Calculated properties

crystal & symmetry & case & functional & remark & result \\
\hline
NiCuP & #216 & - & WC & - & mean atomic volume 12 Å^3/atom \\
Sc3LuN4 & #215 & - & HSE06 & - & calculated minimum vertical band gap 3.499 eV \\
CoAl7 & P2/m & - & HSE06 & - & density of electronic states g(E) within roughly 0.2 eV on either side of the Fermi level 0.326 states/eV per atom \\
CsAgCaH4 & I4mm & - & PET-OMAD-S+D3(BJ) (machine-learned potential) & doubtful: it relaxed to a cell whose proportions differ from the given one's by over 8% & ΔHf 0.0 eV per atom \\
ZnHg2Cd2S5 & #8 & - & PBEsol & - & directionally averaged hole effective mass (harmonic mean) 0.167 m_e; Voigt–Reuss–Hill shear modulus 19.21 GPa; Hill-averaged Young's modulus 52.36 GPa; Poisson's ratio νH in the Hill approximation 0.363; longitudinal sound speed in the polycrystalline material 3.870 km s⁻¹ \\
TaNb2HfC4 & #25 & - & optB88-vdW & - & calculated E_gap 0.0 eV \\
ZnMoV2 & #129 & - & PBEsol & without LO-TO splitting & highest optical phonon frequency at Γ 295 cm^-1 \\
C49 zirconium disilicide & - & (001)-plane biaxial strain: -3% & PBEsol & - & density of electronic states g(E) within roughly 0.2 eV on either side of the Fermi level 0.204 states/eV per atom; strain energy 24.38 meV per atom; mean biaxial stress (tension positive) -8.348 GPa \\